Calculations on F$_{6}$Na$_{8}$S (R$\bar{3}$) (lattice parameters set to Ag$_{8}$SF$_{6}$ values) with DFT (PBEsol) yield an electron effective mass of 0.48 m_0.

With hybrid DFT (HSE06), we obtain for BeHg$_{3}$S$_{4}$ (P$\bar{4}$3m) an electron effective mass of 0.14 m_0.

Calculations on GaB4As3PSb (P1) (at 12 GPa) with DFT (r2SCAN) (remark: doubtful) yield an electron effective mass of 0.30 m_0.

With r2SCAN+D3(BJ)-ATM, we obtain for C4H6N4O3S2 (P-1) (at 6 GPa) an electron effective mass of 2.37 m_0.

Calculations on C$_{2}$H$_{6}$Cl$_{5}$SeTa (Cmc2$_{1}$) (pressure: 2 GPa) with HSE06+D3 (remark: doubtful) yield an electron effective mass of 3.67 m_0.

Calculations on Br$_{6}$K$_{2}$Ti (I4/m) with DFT (PBEsol) (remark: doubtful) yield an electron effective mass of 1.84 m_0.

Calculations on C$_{6}$H$_{11}$F$_{6}$N$_{2}$P (P2$_{1}$/c) (pressure: 2 GPa) with DFT-LDA yield an electron effective mass of 3.46 m_0.

Calculations on C17H15NO4 (P1) (+2% biaxial strain in the (001) plane, other dimensions held) with r2SCAN+D3(BJ) yield an electron effective mass of 4.16 m_0.

Calculations on BIn$_{2}$N$_{4}$Sc (R3m) with mTASK yield an electron effective mass of 0.14 m_0.

With DFT (r2SCAN), we obtain for As$_{3}$N$_{5}$ (C2/c) (pressure: 20 GPa) an electron effective mass of 0.32 m_0.

With r2SCAN+D3(BJ), we obtain for Ga$_{4}$SSe$_{3}$ (Cm) (under +2.25% shear between [010] and [100]) (remark: doubtful) an electron effective mass of 0.39 m_0.

With DFT (r2SCAN), we obtain for KSbSeTe (R3m) an electron effective mass of 0.18 m_0.